DFT results

[r2SCAN meta-GGA] LaAgSn in P6₃/mmc, hexagonal: real part of the relative permittivity at 633 nm = 1.3, Im(ε) at 633 nm = 15
[r2SCAN meta-GGA] TmPtP in P-6m2, hexagonal: average volume per atom = 18.3 Å3/atom
[r2SCAN meta-GGA] Rb₂KAlH₆ in Fm-3m, cubic: distance to the convex hull = 0.0 meV atom⁻¹, atomisation energy per atom = 2.32 eV atom⁻¹, theoretical density = 2.52 g/cm³
[r2SCAN meta-GGA] InGa₇Sn₂ in Cmmm, orthorhombic: spectral reflectance R(λ) at 450 nm = 79 %, spectral reflectance R(λ) at 550 nm = 82 %, spectral reflectance R(λ) at 633 nm = 82 %, spectral reflectance R(λ) at 650 nm = 82 %
[r2SCAN meta-GGA] Sc₄In₅Ga₂ in P2/m, monoclinic: plasma frequency = 2.91 eV, root-mean-square Fermi velocity = 3.66 ×10⁵ m/s, resistivity–mean free path product (ρλ) = 24.1 ×10⁻¹⁶ Ω m², minimum plasma frequency = 1.98 eV, max. plasma freq. = 3.94 eV, ρλ product along the best axis = 16.1 ×10⁻¹⁶ Ω m²
[r2SCAN meta-GGA] Pd8Pt2Sn in C2/m: number of 4d electrons per palladium atom in filled states = 9.3, band center ε_4d − E_F of occupied Pd states = -2.63 eV, number of 5d electrons per platinum atom in filled states = 9.0, band center ε_5d − E_F of occupied Pt states = -2.88 eV, number of 5s electrons per tin atom in filled states = 1.3, band center ε_5s − E_F of occupied Sn states = -8.32 eV
[r2SCAN meta-GGA] Sc2ZrRh3Si3 in Amm2: absorptive part of the interband relative permittivity at 3 eV = 18, absorptive part of the interband relative permittivity at 5 eV = 8.9
[r2SCAN meta-GGA] NiAuZn3 in P21/m: absorption cross section per unit volume of a small sphere in water from 400 to 700 nm = 14 μm²/μm³, absorption cross section per unit volume of a small sphere in water from 700 to 1350 nm = 4.2 μm²/μm³
[r2SCAN meta-GGA] In₈Ga₅Sn in I-4, tetragonal: ⟨q_Bader⟩(In) = 0.14 e, ⟨q_Bader⟩(Ga) = -0.20 e, ⟨q_Bader⟩(Sn) = -0.16 e
[r2SCAN meta-GGA] BiAlO₄ in Cmmm, orthorhombic: abs(C_Q) for Al = 5.99 MHz, highest NQR transition frequency for Al = 1.80 MHz
[r2SCAN+rVV10] BaCuS₃ in P2₁, monoclinic: real part of the relative permittivity at 633 nm = 4.3, Im(ε) at 633 nm = 1.7
[r2SCAN+U+rVV10] K₂VBr₅ in C2, monoclinic: first-neighbor distance r(V–Br) = 2.40 angstrom, first-neighbor distance r(K–Br) = 3.22 angstrom
[r2SCAN meta-GGA] TiPd₄Cu in C2/m, monoclinic: bulk modulus B = 179 GPa
[r2SCAN meta-GGA] Ba2Ag3ZnSn4 in P-4m2: density of states at the Fermi energy including spin-orbit interaction = 0.40 per eV per atom
[r2SCAN meta-GGA] Sc4As2SeS in P2/m: modulus of rigidity (G) = 61.6 GPa, tensile modulus = 151 GPa, Poisson ratio (ν) = 0.23, theoretical density = 4.61 g/cm³, K = 91.5 GPa, universal anisotropy index (5G_V/G_R + K_V/K_R − 6) = 0.44
[r2SCAN meta-GGA] V₄Ir₅Ga in P4/mmm, tetragonal: ⟨q_Bader⟩(V) = 1.23 e, ⟨q_Bader⟩(Ir) = -1.13 e, ⟨q_Bader⟩(Ga) = 0.74 e